Task: estimate the RPBE on rescaled rev-vdW-DF2 geometries result for Nb substituting for one Mo atom at a depth of 4.6 Å in Si-terminated hexagonal MoSi2(10-11) (remark: the same calculation in rev-vdW-DF2 missed its lab check on pure metals).
Answer: E_sub (Nb replacing Mo, solid Nb and Mo as references) -0.15 eV

Q: What does r2SCAN give for Si-site P complexed with Ge-site B in zinc-blende Si0.5Ge0.5 (an ordered alloy, charge 0, C3v symmetry, local vibrational mode: the 5th highest of 5, in a phonon gap) (remark: its lab check passed, but had no case like this)?
A: The isotopic shift Δν in the harmonic approximation (¹⁰B relative to ¹¹B at the B atom of the defect) is 1.3 cm⁻¹.